Formula, Space group, Case, Method, Result
Al2CO, P-4m2, -, PET-OMAD-S (machine-learned potential), volume per atom 11.0 Å3/atom
TlNa2PSe4, I-42m, -, PBEsol, E_f -0.56 eV per atom
AgSr2NaCl6, R3, -, r2SCAN, ε_s 6.4
OsHBr6, C2/m, at 2 GPa, rVV10, volume per atom 24.3 Å3/atom
Y3SbTe2, P-3m1, on the lattice of In3SbTe2, HSE06, calculated energy gap 0.00 eV
NaAu2AlF6, R-3, -, MS-B86bl, calculated direct band gap 1.150 eV
Sc4Zr2In2ON, I4/mmm, -, vdW-DF2, E_f -1.20 eV per atom
ZnGa3Ca2, Cm, -, r2SCAN, ⟨d⟩ from the Zn site to its 10 NNs 2.972 angstrom
Zn4PbS4Te, R3m, -, MACE-MPA-0 (machine-learned potential), lowest q = 0 optical phonon frequency ν_opt (minus sign if imaginary) 11.06 1/cm
TiMgN2, R-3m, "ε_biax = +3% in the (0001) plane, all other strains zero", HSE06, mean NN distance 2.140 angstrom; d_min(Ti–first shell) 2.105 angstrom; maximum first-shell Ti–neighbour separation r_max 2.105 angstrom
ZnSnBi2, I-42d, -, PET-OMat-S (machine-learned potential), volume per atom 36.3 Å3/atom
LuBa2PO6, Fm-3m, -, r2SCAN, electron effective mass 0.42 m_e